DFT results

* elemental tantalum (space group Im-3m), He in an interstitial site at the mixed dislocation with b = (1/2)⟨111⟩ and a 71° angle between line and Burgers vector, 1/2⟨111⟩(110) slip system, dislocation line along ⟨111⟩, one defect every 8.5 Å along the dislocation: DFT (PBEsol) distance from He to its nearest atom (at the core) 2.03 Å, Löwdin charge of He (at the core) 0.20 e, distance of its best site from the core's centre 1.7 Å, excess Voronoi volume of its best site in the clean core 4.1 %
* elemental silicon (space group Fd-3m), He_i at the interstitial-type Frank partial, Burgers vector 1/3⟨111⟩, line along ⟨110⟩, fault plane (111), core structure: 5/7 ring, with every atom fourfold, one defect per 15.4 Å of line: r2SCAN meta-GGA distance from He to its nearest atom (at the core, charge 0) 2.52 Å, Löwdin charge of He (at the core, charge 0) 0.04 e, distance of its best site from the core's centre (charge 0) 2.6 Å, excess Voronoi volume of its best site in the clean core (charge 0) 0.9 %